LiAlO2 in Aem2
functional: hybrid DFT (HSE06)
total-energy difference E − E(ordered I-42d): 94.33 meV per atom

tetragonal Sc₅HfCu₄ intermetallic in P4/mmm, no. 123
functional: DFT-PBEsol
remark: without LO-TO splitting
ω_max(Γ): 238 cm^-1

tetragonal Hf₂MnIn intermetallic in P4/mmm, no. 123
functional: SCAN
remark: doubtful: it includes the strain energy of another functional's geometry
enthalpy of formation: -0.3 eV atom⁻¹

monoclinic TlGeTe₃ in P2₁/m, no. 11
functional: DFT-PBEsol
enthalpy of formation: 0.0 eV atom⁻¹